Calculated properties

We ran ωB97X-D3(BJ) on the transition state for the gas-phase protolysis reaction Hf(CH3O)4 + PH3 → Hf(CH3O)3(PH2) + CH3OH (via the spin-singlet route) and found that its Hf···O separation in the bond undergoing cleavage is 2.13 Å, its Mayer bond order of the scissile hafnium–oxygen bond is 0.56, its H···P separation in the bond undergoing cleavage is 1.74 Å, its Mayer bond order of the scissile hydrogen–phosphorus bond is 0.50, its r(Hf–P) for the bond being formed is 2.97 Å and its Mayer bond order of the developing hafnium–phosphorus bond is 0.41. We ran DFT (PBEsol) on BAs in F-43m, no. 216 ((111)[11-2] shear with a fixed superimposed hydrostatic pressure of 4 GPa, other stresses relaxed to their hydrostatic values, stress and strain in excess of the hydrostatic preload) (remark: not checked against measurements; another distortion may set in much earlier) and found that its ideal shear strength (first maximum of the true stress) is 18.6 GPa and its engineering shear strain γ at the ideal shear strength is 45.5 %. When a parallel bilayer of CdI2-type CaBr2 in AbC BcA stacking (stacking written from the bottom layer up, anion sites capitalized) is calculated with optB86b-vdW (remark: not checked against measurements), the interlayer shear mode frequency in the rigid-layer approximation is 15.3 1/cm and the interlayer breathing mode frequency in the rigid-layer approximation is 29.5 1/cm. When a surface Si atom (bonded to 3 N, and to O of the adsorbate; 0.3 Å below the adsorbate-free surface's top heavy atom; Si-N 1.70 to 1.76 Å, Si-adsorbate O 1.77 Å) beside intact adsorbed CO2 on clean β-Si3N4(0001) surface (adsorbed at an areal density of 0.67/nm²) is calculated with PBEsol ΔSCF on r²SCAN+rVV10 geometries (remark: its lab check passed, but had no case like this; the surface is metastable, as it has a lower form), the Si 2p3/2 core ionization energy (relative to the vacuum level of the surface with no adsorbate, calibrated using one experimental peak) is 108.44 eV and the Si 2p3/2 BE shift from the substrate signal is 1.71 eV. We ran r2SCAN meta-GGA on the Mg_Zr-N_O associate in baddeleyite (ZrO2) (lowest formation energy configuration for each q) (remark: the supercell may bias an open shell's anisotropy; not checked against measurements) and found that its dE_f/dε for biaxial strain in the (001) plane, tension positive, q = 0 is 10 meV/% and its strain coefficient of the formation energy for uniaxial stress along [100], tension positive, charge state q = 0 is -47 meV/%. When the reaction Ru(CH2CHCHCH2)(PhEt)* → Ru(cyclo[C(CHCH3)CHCHCHCHCH])(CH2CHCHCH2)* + H* on Ru(10-11) (PhEt: ethylbenzene) is calculated with harmonic transition-state theory on r²SCAN+rVV10//rev-vdW-DF2 (remark: the same calculation in rev-vdW-DF2 missed its lab check on barriers; an adsorbate's ring lies on the surface, and has nearly left its metal), the log10(kf/s⁻¹) at 200 °C is 7.6, the log10(kf/s⁻¹) at 300 °C is 8.5 and the log10(kf/s⁻¹) at 400 °C is 9.1. When one impact of a neutral 5 eV F atom on amorphous InGaZnO4 with no surface termination (along the surface normal, aiming point 0.1 Å from the uppermost In atom, trajectory missing O at the top by 1.69 Å and In 1.2 Å below the top by 0.10 Å, 0 K slab, depth d > 0 below the host's highest atom, d < 0 above it) is calculated with r²SCAN molecular dynamics (remark: one trajectory, not a mean; a learned potential made the glass), the projectile–nearest-atom separation at 1.2 fs is 2.99 Å, the projectile–nearest-atom separation at 9.8 fs is 2.49 Å, the projectile–nearest-atom separation at 18.1 fs is 2.05 Å, the projectile–nearest-atom separation at 26.3 fs is 1.76 Å, the projectile–nearest-atom separation at 31.4 fs is 1.55 Å and the projectile–nearest-atom separation at 42.1 fs is 2.09 Å. We ran DD-r²SCAN on Sn on Ga's site next to Zn on Ga's site in β-Ga2O3 in C2/m (in its lowest form at each charge) (remark: not checked against measurements) and found that its relaxation volume ΔV_rel of the +1 charge state, Fermi energy at the valence band edge is 9.7 Å^3 and its relaxation volume at charge +1, Fermi level at the bottom of the conduction band is 16.9 Å^3. When the Ca_Al-Si_Al associate in α-Al2O3 (charge -2, atom: Ca with 6 O at 2.06 to 2.34 Å, part of the defect) is calculated with HSE06 ΔSCF on r²SCAN geometries (remark: such values missed their lab check, which had only other elements), the Ca 2p BE shift referenced to the calcium-on-aluminum defect with charge -1 is -0.10 eV. When the point defect H_i in AlAs (total magnetization (μB): 0 for q = +1, 1 for q = 0) is calculated with r2SCAN meta-GGA (remark: a lower electronic state was found; one charge is never the lowest (negative U); one vibration describes it poorly; such barriers missed their lab check, and real ones can be far lower), the ΔEb for hole capture, q = 0 (classical, from potential energy curves along the configuration coordinate) is 0.03 eV. When an O vacancy near the o-HfO2(100)/a-Al2O3 interface (5.8 Å on the HfO2 (orthorhombic) side of interface 2, site bonded to 3 hafnium atoms) is calculated with HSE06 hybrid DFT (remark: one site in one model; this method missed its lab check), the thermodynamic transition level (+2/+1) with respect to the valence band maximum of orthorhombic HfO2 is 3.69 eV, the (+2/+1) thermodynamic charge transition level referenced to the conduction-band minimum of orthorhombic HfO2, positive downward is 2.35 eV, the (+2/+1) charge transition level above the a-Al2O3 VBM is 3.12 eV, the Ec − E(+2/+1), amorphous Al2O3 is 2.31 eV, the thermodynamic transition level (+1/0) with respect to the valence band maximum of orthorhombic HfO2 is 4.14 eV and the (+1/0) thermodynamic charge transition level referenced to the conduction-band minimum of orthorhombic HfO2, positive downward is 1.89 eV. When CCCH2CC(O)O adsorbed on Ir(100) is calculated with rev-vdW-DF2, the closest C(ads)–Ir(surf) contact is 2.03 Å, the closest O(ads)–Ir(surf) contact is 2.09 Å, the longest C-C bond length in the adsorbate is 1.54 Å, the C–H bond length in the adsorbate is 1.10 Å and the length of the longest C-O bond within the adsorbed species is 1.41 Å. We ran PBEsol ΔSCF on r²SCAN+rVV10 geometries on a C atom (bonded to 3 H and Si; one of 2 alike) of intact adsorbed SiH2Me2 on bare (111)-oriented copper surface (adsorbed at an areal density of 1.14/nm²) (remark: its lab check passed, but had no case like this) and found that its BE(C 1s) relative to the Fermi edge with single-line experimental calibration is 284.04 eV. When one triplet O2 molecule in vitreous Sc2O3 is calculated with transition-state theory on rev-vdW-DF2 on r²SCAN+rVV10 geometries (remark: not checked against measurements; a learned potential made the glass; the search can miss sites where the gas takes an electron or reacts; for the intact gas, which may also react with the glass; may be too low, as a cell with no path isn't counted; uncertain by an order of magnitude or more; a real film may be far more permeable; in some cells what the saddle joins is unconfirmed, or the gas is partly an ion, which semilocal DFT favours, or some of the gas's spin passes to the glass, or a lower path may be missing, or the top is approximate, as no saddle converged, or one of the path's saddles is unconfirmed, so the barrier may be too low), the log10 of the permeability coefficient in mol/(m·s·Pa) at infinite dilution and 25 °C, median over 4 simulation cells is -78.8, the log10 of the permeability coefficient in mol/(m·s·Pa) at infinite dilution and 200 °C, median over 4 simulation cells is -55.6 and the log10 of the permeability coefficient in mol/(m·s·Pa) at infinite dilution and 400 °C, median over 4 simulation cells is -43.8. We ran r2SCAN meta-GGA on the Hf_Al-H_i associate in rhombohedral LaAlO3 (charge +1, C1 symmetry, local vibrational mode: the 3rd highest of 4) (remark: its lab check passed, but had no case like this; may depend on the cell's size and k-points) and found that its harmonic wavenumber is 871 1/cm. We ran PBEsol ΔSCF on r²SCAN+rVV10 geometries on a C atom (bonded to 2 O, and to N and 2 Ta of the surface) of intact adsorbed CO2 on clean cubic TaN(100) in a distorted geometry (adsorbed at an areal density of 0.65/nm²) (remark: not checked against measurements; the thin slab distorts; the surface is metastable, as it has a lower form; the slab is probably too thin, so it may be 0.4 eV off; a bond of the surface opens) and found that its XPS chemical shift of C 1s vs. C bonded to 2 O in CO2(g) (adsorbate-free surface work function added) is -6.82 eV. When a Si atom (bonded to 3 H and N, and to 2 Ni of the surface) of intact adsorbed SiH3(NMe2) on clean NiSi(010) (Pnma setting, b the shortest axis) (adsorbed at an areal density of 0.89/nm²) is calculated with RPBE ΔSCF on r²SCAN+rVV10 geometries (remark: not checked against measurements; the thin slab distorts; the surface is metastable, as it has a lower form), the core-level Si 2p3/2 binding-energy shift (relative to Si bonded to 3 H and N in gaseous SiH3(NMe2), after adding the adsorbate-free surface's work function) is -1.11 eV. When an ordered monolayer of the phosphonic acid C11H25O4P (R-PO(OH)2 → RPO3H* + ½ H2, R = 11-hydroxyundecyl) on bare (100)-oriented TiN surface (surface density 3.2 molecules per nm², 2 in each cell) is calculated with rev-vdW-DF2 (remark: not checked against measurements), the grafting energy per molecule from the vapour onto the ungrafted surface (favourable when negative) is -3.89 eV, the monolayer formation energy per unit area from the uncoated surface and the gas (negative if favourable) is -12.4 eV/nm² and the Φ_bare is 3.18 eV. When interstitial H in amorphous In-Mg-Zn oxide (In:Mg:Zn = 3:1:2) (mean over sites) is calculated with DD-PBE0 (remark: a learned potential made the glass; not checked against measurements), the minimum one-hop energy barrier, proton to another O atom, q = +1 is 0.54 eV. When a short-circuited Ni(111)/wurtzite Al0.67Sc0.33N(0001)/Ni(111) capacitor (single-domain film of 8 cation layers, minority cations ordered in zigzag chains, sharp interfaces, fcc Ni electrodes strained to the film lattice) is calculated with r²SCAN+rVV10 (remark: not checked against measurements), the out-of-plane electric field in the film (negative when opposite to the polarization) is 0.4 MV/cm. We ran ωB97M-V/SMD//B3LYP-D4 on OH⁻-mediated Si–N bond breaking in the Si(OH)3-NH2 cluster model of silicon nitride in water (1 M etchant, 6 more waters treated explicitly, associative channel) (remark: this method missed its lab check) and found that its electronic energy of the pre-reaction complex with respect to the separated reactants is -88.0 kJ/mol, its E_elec rel. to isolated reactants (TS1, Si-O formation, 2 × H transfer) is -34.9 kJ/mol, its relative electronic energy of the adduct intermediate (separated reactants set to zero) is -86.6 kJ/mol, its TS2 electronic energy (Si-N bond breaks, vs. free reactants) is -75.5 kJ/mol and its electronic energy change from the isolated reactants to the product complex is -132.8 kJ/mol. When the reaction 6 AlH3(N(CH3)3)(g) + RhF6(g) → Rh(s) + 6 AlF(g) + 6 N(CH3)3(g) + 9 H2(g) is calculated with CCSD(T) with measured sublimation enthalpies, the change in enthalpy on reaction, ΔH, at 298 K is -9.46 eV. We ran HSE06-D3//r²SCAN+rVV10 on WF6 on AlN(10-10) with every top Al capped by one NH2 and every top N capped by one H (coverage 1.08 per nm², reacted: split into WNH2F5 (with NH2 from the surface, on N) and F (on Al), 1 W-F bond opened) (remark: not checked against measurements; other products may be lower) and found that its reactive chemisorption energy, gas-phase reference (negative = exothermic) is -1.93 eV. We ran HSE06 ΔSCF on r²SCAN+rVV10 geometries on a C atom (in CH3; bonded to 3 H, and to C of the surface) of reacted InMe3 (split into CH3In (on C and Si), CH3 (on Si) and CH3 (on C)) on clean hexagonal 4H-SiC(11-20) (adsorbed at an areal density of 0.93/nm²) (remark: not checked against measurements; other products may be lower) and found that its ΔEB(C 1s) relative to gas-phase TMIn (C bound to 3 H and In) is 0.57 eV.